Simulation summary

compound, space group, case, theory, mean density of states in a window of roughly ±0.4 eV centred on EF [states/eV per atom]
La4SnSbSe2, P2/m, "neutral missing Sn atom (v_Sn), 32-site supercell", DFT-LDA, 0.457
TiMo3Se8, P-6m2, "I substituting for Se (site 2 of 4), 1 in 24", rVV10, 0.338